Simulation summary

| formula | case | theory | remark | result |
|---|---|---|---|---|
| clean (0001) surface of ruthenium | reaction Ru(tmm)(CO)3 → C7H5O3Ru* + H* (by C-H scission; Ru(tmm)(CO)3 = tricarbonyl(trimethylenemethane)ruthenium) at a full inhibitor layer of hexafluoroacetylacetone (enol) (bound by Hhfac → C5HO2F6* + ½ H2; 2.5 per nm²), less one molecule per cell,, 1.57 nm² cell | r²SCAN+rVV10 | the inhibitors move aside, over an unknown barrier | QTAIM charge of the reacting C atom at the transition state -0.37 e; QTAIM charge of the reacting H atom at the transition state -0.01 e |
| bare TiN(100) | reaction [C3H5O]* + Ru(tmm)(CO)3 → [C3H5O]Ru(tmm)(CO)2* + CO (Ru(tmm)(CO)3 = tricarbonyl(trimethylenemethane)ruthenium) at a full inhibitor layer of acetone (bound by acetone → C3H5O* + ½ H2; 3.4 per nm²), 1.78 nm² cell, gas at 10 Pa | transition-state theory on r²SCAN+rVV10 | not checked against measurements; a higher saddle may lie on the way; from a constrained structure, not a true saddle; its electronic state is in doubt; the constraint may raise the top; the true top may be higher; with estimated vibrations | base-10 logarithm of the per-site net rate in s⁻¹ at 150 °C, assuming no competing reactions -28.8; base-10 logarithm of the per-site net rate in s⁻¹ at 250 °C, assuming no competing reactions -23.7; base-10 logarithm of the per-site net rate in s⁻¹ at 350 °C, assuming no competing reactions -20.3 |
| clean (110) surface of tungsten | NH3 adsorbed on a full inhibitor layer of aniline (bound by aniline → C6H6N* + ½ H2; 2.7 per nm²), 1.48 nm² cell, gas at 10 Pa | transition-state theory on rev-vdW-DF2//r²SCAN+rVV10 | r2SCAN+rVV10 missed its lab check on layers' densities and losses; includes a rearrangement of the surface | common logarithm of the fraction of sites occupied by the intact molecule at equilibrium at 250 °C, disregarding reactions -10.1 |
| amorphous HfO<sub>2</sub> with 6.7 OH/nm² | Hf(NO3)4 adsorbed on a full inhibitor layer of (dimethylamino)trimethylsilane (bound by SiMe3(NMe2) + H* → SiC3H9* + C2H7N; 2.5 per nm²), less one molecule per cell,, 1.19 nm² cell | ωB97M-V//r²SCAN+rVV10 | not checked against measurements; one patch of a glass that a learned potential made | ΔE<sub>ads</sub> for the molecularly adsorbed state (negative = stable) -2.42 eV |
| amorphous SiO<sub>2</sub> with 4.1 OH/nm² | reaction [C10H22Si]H* + RuO4 → [C10H22Si]ORuO2(OH)* at a full inhibitor layer of (dimethylamino)dimethyl(octyl)silane (bound by SiMe2(nOct)(NMe2) + H* → SiC10H23* + C2H7N; 2.8 per nm²), 1.45 nm² cell | r²SCAN+rVV10 | not checked against measurements; one patch of a glass that a learned potential made; the reference layer relaxed to a lower form; the slab has a lower form | energy of the transition state with respect to the separated reactants 0.45 eV; ΔE‡ (from the adsorbed state) 1.10 eV; E(adsorbed products) − E(separated reactants) -1.34 eV |
| clean (111) surface of copper | reaction Ru(tmm)(CO)3 → C7H5O3Ru* + H* (by C-H scission; Ru(tmm)(CO)3 = tricarbonyl(trimethylenemethane)ruthenium), 0.88 nm² cell, gas at 10 Pa | transition-state theory on r²SCAN+rVV10 | this method missed its lab check on sticking probabilities; a lower, reacted state exists | Arrhenius activation energy E<sub>a</sub> with the adsorbed state as initial state, T = 250 °C 0.50 eV; log10 of the prefactor of the reaction from the adsorbed state in s⁻¹ at 250 °C 13.9; log10 of the first-order rate constant for reaction of the adsorbed species, in s⁻¹, at 250 °C 9.1; log10(k_−1/s⁻¹) for the reverse step at 250 °C 8.8; log10 of the probability of reaction per gas-surface collision at 250 °C -2.8 |
| a-Si<sub>3</sub>N<sub>4</sub> with 4.3 NH<sub>2</sub>/nm² and 4.3 NH/nm² | reaction Ru(acac)2(CO)2 → RuC12H14O6* (in which the surface's Si-N bond parts; Ru(acac)2(CO)2 = bis(acetylacetonato)dicarbonylruthenium), 2.33 nm² cell | HSE06-D3(BJ)//r²SCAN+rVV10 | not checked against measurements; its edge-sharing tetrahedra may be unusually reactive; one patch of a glass that a learned potential made; the slab has a lower form | E(adsorbed products) − E(separated reactants) -0.80 eV |